Simulation summary

Formula & Symmetry & Case & Theory & Result & measured \\
\hline
(10-10) Al3Ni2Ti surface & P-3m1 & 9.7 Å film & PBE & surface energy 1.34 J/m2 & - \\
In2Sc4Y2CN7 & Fdd2 & far pair & SevenNet-0 (machine-learned potential) & interaction energy of the pair (negative for attraction) 0.043 eV & - \\
Ga2IrLi & I4/mmm & under +1.5% of biaxial strain in the (001) plane & LDA & density of states within about 0.4 eV of the Fermi level 0.377 states/eV per atom & - \\
LiB2C4 & Amm2 & neutral C vacancy (site 1 of 3), 28-atom cell & WC & density of states within about 0.4 eV of the Fermi level 0.095 states/eV per atom & - \\
(110) 3C-SiC surface & - & 9.3 Å film, hydrogen-capped & RPBE & computed band gap 2.10 eV & bulk SiC (3C, F-43m): band gap = 2.23 eV (298 K, indirect) \\
(110) MoSi2-type CuHf2 surface & I4/mmm & 6.6 Å film & PBE & work function 4.02 eV & - \\
CdSn2Te3 & P-3m1 & (10-10) surface, 11.6 Å film & PBE & electron affinity 4.34 eV & - \\
WSTe & P6_3mc & - & HSE06@PBE & computed band gap 0.86 eV & - \\